Calculated properties

[r2SCAN] Nb2BiS6 (C2/m, no. 12), (001)-plane biaxial strain: -1.5%, cell clamped out of plane: density of states N(E) averaged over approximately EF ± 0.2 eV = 0.147 states/eV per atom, E_strained − E_unstrained = 5.644 meV per atom, mean in-plane stress (negative in compression) = -2.626 GPa
[r2SCAN] Mg2Ge2P3As (Pm), -3% uniaxial strain along [001]: atomic volume = 22.6 Å^3/atom